Calculated properties

* ThNH [P4_2/mmc, no. 131]: r2SCAN+rVV10 ΔE_f -1.44 eV/atom
* Pd6Si2P [P-62m, no. 189]: r²SCAN ΔE_f -0.61 eV/atom